the gas-phase insertion Nb(CH3)3Cl2 + SiH2 → Nb(SiH2CH3)(CH3)2Cl2 by PW6B95-D3(BJ)//ωB97X-D3(BJ) (remark: the same calculation in ωB97M-V missed its lab check on transition metals' reaction enthalpies) → molar reaction enthalpy Δ<sub>r</sub>H at T = 298 K -247.4 kJ mol⁻¹
bare (110)-oriented molybdenum surface, C atom (bonded to H, N and 2 C; one of 2 alike) of intact adsorbed SiH3(NiPr2), areal coverage of 0.89 per square nanometer by PBEsol ΔSCF on r2SCAN+rVV10 geometries (remark: not checked against measurements; at best metastable, as a reacted form is lower) → core-level C 1s binding-energy shift (relative to C bonded to H, N and 2 C in gaseous SiH3(NiPr2), after adding the adsorbate-free surface's work function) -0.95 eV
gas-phase ion-pair formation e⁻ + GaMe(tBu) → GaMe⁺ + tBu⁻ + e⁻ by ωB97M-V//ωB97X-D3(BJ) (remark: not checked against measurements) → 0 K thermochemical limit for the reaction 8.85 eV
reaction of Ga(C<sub>2</sub>H<sub>5</sub>)<sub>3</sub> with N<sub>2</sub>H<sub>4</sub> to form Ga(NH<sub>2</sub>NH)(C<sub>2</sub>H<sub>5</sub>)<sub>2</sub> and C<sub>2</sub>H<sub>6</sub> in the gas phase by transition-state theory with Eckart tunneling on ωB97M-V//ωB97X-D3(BJ) (remark: this method missed its lab check on rates) → log10(k<sub>∞</sub>/cm³ molecule⁻¹ s⁻¹) at 100 °C -23.0, log10(k<sub>∞</sub>/cm³ molecule⁻¹ s⁻¹) at 200 °C -21.3, log10(k<sub>∞</sub>/cm³ molecule⁻¹ s⁻¹) at 300 °C -20.1, log10(k<sub>∞</sub>/cm³ molecule⁻¹ s⁻¹) at 400 °C -19.2
PtAl2 [Fm-3m], H trapped at a vacancy of Al, H next to 1 Pt and 1 Al, including the vacancy's formation, H taken from H2 gas, removed Al referred to the pure element by DFT-r2SCAN (remark: not checked against measurements) → E<sub>sol</sub> (no ZPE) 2.49 eV, heat of solution with zero-point correction 2.51 eV
amorphous In-Ga-Zn oxide (In:Ga:Zn = 3:1:1), O atom (bonded to 2 In and 2 Ga; 3.41 Å from the defect) at interstitial H (charge +1; as a hydroxyl; nearest metals Ga at 2.5 Å, Zn at 2.6 Å, In at 2.7 Å, In at 2.9 Å and In at 3.1 Å) by LAK on r2SCAN geometries (remark: such values missed their lab check; a learned potential made the glass) → NQCC C_Q for ¹⁷O 1.19 MHz
a shorted capacitor of polar (Pca21) Hf0.5Zr0.5O2 (001) between N-ended WN(0001) electrodes, 8 cation planes thick, ordered alloy, NiAs-type WN strained to fit the film, abrupt single-domain model, polarization counted from cubic fluorite, planes counted from the interface that the polarization points away from by r2SCAN+rVV10 (remark: not checked against measurements; the electrode is strained by up to 7.2%; the relaxation didn't fully converge; an electrode reconstructed) → layer-projected DOS at the Fermi energy, cation layer 7 0.00070 per eV per cation, layer-projected DOS at the Fermi energy, cation layer 8 0.017 per eV per cation
non-crystalline Ga-Zn oxide of metal composition Ga:Zn = 1:5, Zn atom (neighbours O at 1.90, 1.93 and 2.00 Å; nearest metal Zn at 2.62 Å; 1.88 Å from the defect) at an O vacancy holding one H (charge 0; as H on metal; the missing O was bonded to 4 Zn; nearest metals Zn at 1.9 Å, Zn at 1.9 Å, Zn at 1.9 Å, Zn at 2.7 Å and Zn at 2.9 Å) by DFT-r2SCAN (remark: a learned potential made the glass; it may ionize in a larger cell; this form is never the stable one in HSE06) → s-projected atomic spin population (PAW sphere) 0.049 electrons, n<sub>p</sub>↑ − n<sub>p</sub>↓ within the atomic PAW sphere 0.050 electrons, d component of the site-projected spin magnetisation (PAW sphere) 0.014 electrons
intermediate 2 of the VO(OH)<sub>2</sub>-OVO(OH)<sub>2</sub> + HF<sub>2</sub>⁻ reaction in water (V–O scission, cluster model of V<sub>2</sub>O<sub>5</sub>), 3 further explicit waters, etchant at 1 mol/L, a path on which the metal first binds the new group; at this point: with the bond whole and a new group other than water on the metal by ωB97M-V/SMD//B3LYP-D4 → V–O(leaving group) Wiberg bond index 0.41, intrinsic atomic orbital (IAO) charge on the V center 1.48 e, IAO partial charge of the leaving oxygen atom -0.74 e
an extra Cl atom in amorphous Ru50Ta50, in one cell, at the most stable site, with nearby atoms Ta 2.48, Ru 2.49, Ta 2.49, Ta 2.51, Ta 2.59 Å away by DFT-r2SCAN (remark: a learned potential made the glass) → wavenumber of the lowest of three localised chlorine modes in a rigid host 191 cm⁻¹, middle of the three Cl normal-mode frequencies in a rigid host 280 cm⁻¹, highest of the three Cl vibrational frequencies with host atoms fixed 311 cm⁻¹
the gas-phase dissociation Zr(SiCl3)Cl3 → Zr(SiCl3)Cl2 + Cl by PBE0-D3(BJ)//ωB97X-D3(BJ) (remark: not checked against measurements) → energy required to break the bond at T = 0 K 4.53 eV
RuAl (ruthenium aluminide) [Pm-3m, cubic], freestanding 1.05 nm (110) film, 5 atomic layers thick, top surface covered by an ordered nitrogen overlayer at 7.9 atoms nm⁻² by DFT-r2SCAN (remark: magnetic here, unlike the bulk, perhaps spuriously) → relaxed interlayer distance between layers 1 and 2 from the top 2.163 angstrom, relaxed interlayer distance between layers 2 and 3 from the top 2.099 angstrom, relaxed interlayer distance between layers 3 and 4 from the top 2.105 angstrom